{"formula": "Au2Al", "sg": "Pnma", "case": "(001) surface, 4.4 Å film", "xc": "LDA", "remark": "doubtful", "density of states within about 0.2 eV of the Fermi level [states/eV per atom]": 0.488}
{"formula": "V3Rh2Pt", "sg": "#123", "xc": "optB88-vdW", "density of states within about 0.2 eV of the Fermi level [states/eV per atom]": 1.040}